When the recoil ejection of GeH from the surface of (100)-oriented Ge slab with a 2×1 reconstruction and every dimer atom singly terminated by H (kick 25° from the outward normal at a random open azimuth to the group GeH as a whole, which has 3 Ge-Ge bonds to the surface and whose Ge lies 1.45 Å below the highest atom, 1.28 nm² cell at 0 K, one trajectory after a recoil of 7.703 eV) is calculated with r²SCAN molecular dynamics, the F_restoring on GeH at t = 13.2 fs is 3.03 eV/Å, the F_restoring on GeH at t = 28.33 fs is 3.80 eV/Å, the F_restoring on GeH at t = 45.68 fs is 2.03 eV/Å, the F_restoring on GeH at t = 69.37 fs is 1.49 eV/Å, the F_restoring on GeH at t = 99.1 fs is 0.49 eV/Å and the F_restoring on GeH at t = 134.16 fs is 0.38 eV/Å. When the ligand transfer F* + Al(C2H5)3 → C2H5* + AlF(C2H5)2, which hands C2H5 to a top Hf atom (originally bonded to 5 F and 3 O) on fluorinated monoclinic HfO2(-111), with 18.3 F per nm² (1.31 nm² cell) is calculated with r²SCAN+rVV10 (remark: this method missed its lab check on barriers; a higher saddle may lie on the way; a more strongly bound state lies off this path; the starting site has a lower form; the surface is metastable, as it has a lower form), the max_(i<j) (Ej − Ei) along the reaction path, including desorption is 1.63 eV. We ran r2SCAN on P-site As (As_P) in ordered Ga0.25Al0.75P (space group P-43m) (an ordered alloy) and found that its net atomic charge of As from Bader analysis, defect charge state 0 is -1.78 e. We ran HSE06 on an O vacancy near the interface of amorphous SiO2 on β-Ga2O3(010) (2.4 Å into the β-Ga2O3 from interface 1, at a site bonded to 4 Ga) (remark: one site in one model; a metastable level; this method missed its lab check; includes rebonding) and found that its vertical level above valence band of β-Ga2O3 (charge +1 to 0) is 4.17 eV, its Franck-Condon relaxation energy in charge state 0 after the vertical transition from +1 is 1.24 eV, its vertical level above valence band of β-Ga2O3 (charge 0 to +1) is 1.51 eV, its Franck-Condon relaxation energy in charge state +1 after the vertical transition from 0 is 1.42 eV and its ΔQ (+1/0) is 6.9 amu^½ Å. We ran r²SCAN on HSE06 geometries on S on N's site next to a vacancy of Ga in wurtzite GaN (space group P63mc) (charge 0, spin 1, about C1 symmetry, nucleus: Ga with 4 N at 1.93 to 1.97 Å, 1.93 Å from the atom with the most spin) (remark: the isotropic part lacks core polarization; in a test radical the isotropic part was over 25% off the all-electron value) and found that its isotropic hyperfine parameter a(⁶⁹Ga) is -48.8 MHz and its b(⁶⁹Ga) (axial hf term, A∥ = a + 2b) is 0.52 MHz. When N in-diffusion at Al-terminated Al3Ta(110) (the most weakly bound atom of an adsorbed layer of 4.3 N atoms/nm² (3 per cell), with the others left on the surface, from its most stable site on the surface to that up to 2.15 Å deep) is calculated with RPBE + harmonic transition-state theory on rescaled rev-vdW-DF2 geometries and vibrations (remark: not checked against measurements), the log₁₀(k/s⁻¹) at 200 °C is 1.1, the log₁₀(k/s⁻¹) at 300 °C is 3.2 and the log₁₀(k/s⁻¹) at 400 °C is 4.7. When a ferroelectric Pca2_1 Hf0.5Zr0.5O2(001) film sandwiched between W(110) electrodes under short-circuit conditions (8 cation planes thick, ordered alloy, bcc W strained to fit the film, single domain, polarization counted from cubic fluorite, with Sn in place of all the outermost cations at its top interface, polarized away from the top interface) is calculated with PBEsol with a finer k-mesh on r²SCAN+rVV10 geometries (remark: the same calculation in HSE06 missed its lab check; an interface reacted), the n-type Schottky barrier with polarisation pointing away from the interface is 2.07 eV, the EC − EF at the interface that the polarisation points towards is 1.83 eV, the hole barrier height for polarization directed away from the interface is 1.98 eV and the EF − EV at the interface that the polarisation points towards is 2.22 eV. When the product complex of the gas-phase protolysis Cu(hfac)(cod) + HCl → Cu(cod)Cl + Hhfac (singlet; Hhfac: hexafluoroacetylacetone (enol), cod: 1,5-cyclooctadiene, hfac: hexafluoroacetylacetonate) is calculated with r²SCAN-D4//ωB97X-D3(BJ) (remark: not checked against measurements), the relative enthalpy ΔH at 298 K (isolated reactants taken as zero) is -23.9 kJ/mol. We ran transition-state theory on PBEsol with r²SCAN+rVV10's prefactor on a single In adatom at an A step (with a square microfacet) of Al(111) (remark: the same calculation in r2SCAN+rVV10 missed its lab check on barriers; the prefactor is assumed, and may be tenfold off; only a scale, as the barrier is under 3 kT) and found that its step-edge exchange rate per path for adatom descent at 400 °C is 4.9e+10 s⁻¹. When an O atom (neighbours Zn at 2.15 Å (which has 4 O), In at 2.15 Å (6 O), In at 2.17 Å (5 O), In at 2.31 Å (3 O), Zn at 2.39 Å (5 O); 4.4 Å from the defect) at an O vacancy holding one H (charge 0; as H on metal; the missing O was bonded to 1 In, 1 Ga and 1 Zn; nearest metals Ga at 2.0 Å, In at 2.1 Å, Zn at 2.5 Å, Zn at 3.3 Å and Zn at 3.7 Å) in amorphous 5:1:6 indium-gallium-zinc oxide is calculated with HSE06 on r²SCAN geometries (remark: not checked against measurements; a learned potential made the glass; it may ionize in a larger cell; this form is never the stable one in HSE06), the ¹⁷O a_iso is -49.6 MHz, the ¹⁷O hyperfine principal value (smallest in magnitude) is -37.6 MHz, the ¹⁷O hyperfine tensor eigenvalue of second-largest magnitude is -37.9 MHz and the largest-magnitude principal value of the ¹⁷O hyperfine tensor is -73.1 MHz. When the reaction Al* + 3 F* + 2 Hacnac(g) → Al vacancy + AlF(acnac)2(g) + 2 HF(g) (acnac = 4-iminopent-2-en-2-olate) at a top Al atom (originally bonded to 3 F and 3 O) on fluorinated α-Al2O3(0001), with 10.2 F per nm² (in a rebuilt form of the surface, 1.37 nm² cell) is calculated with RPBE//r²SCAN+rVV10 (remark: r2SCAN+rVV10 missed its lab check on which materials etch; the surface has many rebuilt forms, and lower ones may exist), the overall reaction energy, normalised to the number of atoms removed is 2.48 eV. When a Cl atom (bonded to P; one of 3 alike) of intact adsorbed PCl3 on Ru(0001) surface with a 1/4 ML p(2×2) oxygen adlayer in hcp hollow sites (coverage 0.99 per nm²) is calculated with r²SCAN ΔSCF on r²SCAN+rVV10 geometries (remark: not checked against measurements; at best metastable, as a reacted form is lower), the Cl 2p3/2 binding energy shift relative to Cl bonded to P in gas-phase PCl3 (work function of the adsorbate-free surface added) is -2.12 eV, the Cl 2p3/2 BE shift, initial-state part (adsorbate-free surface WF added, reference: Cl bonded to P in gas-phase PCl3) is 0.29 eV and the electronic relaxation part of the work-function-corrected chlorine 2p3/2 XPS shift vs. Cl attached to P in PCl3 vapour (Φ of the adsorbate-free surface added) is -2.41 eV. We ran PBEsol on r²SCAN geometries on interstitially incorporated Rh in amorphous ZnSnO3 (mean over cells' lowest sites) (remark: not checked against measurements; a learned potential made the glass; a charge between them is left out, as it didn't stay on the guest; inside a band) and found that its (3+/-) transition level above the valence band is 1.08 eV. We ran rev-vdW-DF2 on Bi on B's site beside a vacancy of N in free-standing monolayer h-BN (remark: depends on the cell's size; not checked against measurements) and found that its formation energy when neutral (from solid Bi, α-B and N2 gas) is 9.32 eV. We ran r²SCAN + Kubo-Greenwood on PBEsol geometries on tantalum atoms randomly occupying tungsten lattice sites in wolfram (W) (space group Im-3m) (25.0 per 100 lattice sites, atoms at rest, averaged over directions) (remark: the extrapolation to zero broadening is over 20% unsure; spin-orbit coupling, which is left out, would probably raise it) and found that its electrical resistivity in the T → 0 limit is 6.4 μΩ cm and its concentration-normalised residual resistivity of the defects is 0.26 μΩ cm per % of sites. We ran binary-encounter-Bethe (BEB) theory on Hartree-Fock orbitals with an ωB97M-V threshold on gaseous Te(SH) (name: (sulfanyl)tellurium) (remark: this method missed its lab check) and found that its peak total electron-impact ionisation cross-section is 9.40 Å². When the decomposition of surface-bound RhCl(CO)2 to surface-bound Rh(CO)2 and Cl on Rh(111) with 11.9 coadsorbed Al atoms per nm² (1.01 nm² cell) is calculated with harmonic transition-state theory on r²SCAN+rVV10//rev-vdW-DF2 (remark: the same calculation in rev-vdW-DF2 missed its lab check on clean surfaces' barriers; a bond is so stretched that an adsorbate may be little more than its pieces; an adsorbed state may be short-lived; it may split as it lands; the search may have missed a lower arrangement of the layer; the slab's lower magnetic state isn't used; may be too fast, as any rise to the separated fragments isn't counted), the log10(kf/s⁻¹) at 200 °C is 12.1, the log10(kf/s⁻¹) at 300 °C is 12.2 and the log10(kf/s⁻¹) at 400 °C is 12.3. We ran r²SCAN with semicore states on an O atom (bonded to 3 Ga at 1.85 to 1.88 Å) in amorphous 1:4:1 indium-gallium-zinc oxide (defect-free, quenched sample 4) (remark: such values missed their lab check; a learned potential made the glass) and found that its C_Q(¹⁷O) is 5.82 MHz. When the recoil ejection of SiCl2 from the surface of α-quartz (SiO2) (0001) with 9.7 geminal SiOH/nm², 6.3 OH/nm² replaced by Cl (kick along the outward normal to the group SiCl2 as a whole, which has 2 Si-O bonds to the surface and whose Si lies 3.86 Å below the highest atom, 1.44 nm² cell at 0 K, one trajectory after a recoil of 27.9 eV, the departing fragment being the kicked atoms with any ligands that hung on them, less any that have broken away) is calculated with r²SCAN molecular dynamics, the maximum restoring force on the departing fragment is 8.81 eV/Å and the rise of the leaving fragment at the point of greatest force pulling it back is 0.95 Å. We ran PBEsol on r²SCAN geometries on dissolved Cr in CoSi2 (space group Fm-3m) (rich limits set by the pure elements or spontaneous vacancies, ignoring other compounds) (remark: the same calculation in r2SCAN missed its lab check; this route is in doubt) and found that its equilibrium activation energy for diffusion by the Co vacancy mechanism, relative to its most stable site (Co-rich limit) is 6.72 eV and its equilibrium activation energy for diffusion by the Co vacancy mechanism, relative to its most stable site (Si-rich limit) is 3.25 eV. We ran PBEsol on the band of the antisymmetric C-H stretch of CH2 bonded to C and Ir (one mode per cell) at the reacting site after the step Pt(MeCp)Me3 → C9H15Pt* + H* (Pt(MeCp)Me3 dissociates at a C-H bond of the ring's methyl) on (2×2)-O/Ir(111), 0.25 ML in fcc hollow sites (1.0 nm² cell) (remark: the product may have lower forms) and found that its average bond length for the stretching mode is 1.102 Å. When a single Sn adatom on Zn(0001) is calculated with r²SCAN+rVV10 (remark: this method missed its lab check on metal adatoms), the energy of adsorption from the free atom (negative for stable adsorption) is -2.590 eV. When dissolved Ca in ZrB2 (space group P6/mmm) (rich limits set by the pure elements or spontaneous vacancies, ignoring other compounds) is calculated with r2SCAN (remark: this method missed its lab check; may not be converged with the cell's size; this route is in doubt), the equilibrium activation energy for diffusion by the Zr vacancy mechanism, relative to its most stable site (Zr-rich limit) is 11.22 eV and the equilibrium activation energy for diffusion by the Zr vacancy mechanism, relative to its most stable site (B-rich limit) is 8.02 eV. We ran r2SCAN on C on Ga's site with added H near the interface of Si3N4 on the polar faces of GaN (3.7 Å into the GaN from interface 1, the Ga face, (0001), of GaN against Si3N4) (remark: one site in one model; the passivant doesn't stay bonded at the defect; not checked against measurements) and found that its binding energy of H relative to an interstitial H 4.9 Å into the GaN, EF at the VBM of GaN (positive = bound) is 1.10 eV and its hydrogen binding energy (> 0 if bound) relative to the interstitial 4.9 Å within GaN, EF at mid-gap of GaN is 1.41 eV.